O_i near the interfaces of the HfO$_{2}$/SiO$_{2}$/Si(001) stack, interface 1 (upper (001) face of Si, against SiO$_{2}$), 0.8 Å deep in Si, 2 bonded Si neighbours when charged 0, 2 when charged -2 | DFT (r2SCAN) (remark: one site in one model; the defect moves or rebonds away from this site; not converged with the cell's size; its depth differs with its charge; the same calculation in HSE06 missed its lab check) | transition level above valence band of Si (0/-2): 0.70 eV
O vacancy with added H near the HfO$_{2}$/Si(001) interface, 1.1 Å inside the amorphous HfO$_{2}$ layer from interface 1, the top (001) Si face | DFT (r2SCAN) (remark: one site in one model; one charge is only metastable; the same calculation in HSE06 missed its lab check) | transition level above valence band of Si (+1/0): 1.18 eV
missing N atom near the interface of a Si$_{2}$N$_{2}$O film on Si(001), 2.4 Å from interface 1 in a-Si$_{2}$N$_{2}$O, coordinated by 3 Si | hybrid DFT (HSE06) (remark: one site in one model; a metastable level; this method missed its lab check) | transition level above valence band of Si (0/-1): 0.80 eV | transition level below conduction band of Si (0/-1): 0.32 eV | transition level above valence band of amorphous Si2N2O (0/-1): 2.39 eV | transition level below conduction band of amorphous Si2N2O (0/-1): 2.62 eV
S on Si's site near the interface of SiO2 on Si(001) (model 3), 3.7 Å into the Si from interface 1 | hybrid DFT (HSE06) (remark: one site in one model; one charge is only metastable; this method missed its lab check) | transition level above valence band of Si (+2/+1): -0.11 eV
interstitial Si near the interface of Si4O5N2 on Si(001), 1.6 Å into the Si from interface 1, bonded to 1 N + 1 O + 1 Si at charge +2, bonded to 2 Si at charge -1 | HISS (remark: one site in one model; one charge is only metastable; the defect moves or rebonds away from this site; the same calculation in HSE06 missed its lab check) | transition level above valence band of Si (+1/0): -0.94 eV
missing N atom near the interface of a Si$_{3}$N$_{4}$ film on Si(001), 0.3 angstroms inside the Si$_{3}$N$_{4}$ (amorphous) from interface 1 | DFT (r2SCAN) (remark: one site in one model; one charge is only metastable; a nearby site is lower; a lower state of another sort isn't counted; the carrier is trapped on other atoms nearby; the defect moves or rebonds away from this site; the same calculation in HSE06 missed its lab check) | transition level above valence band of Si (+1/0): -0.28 eV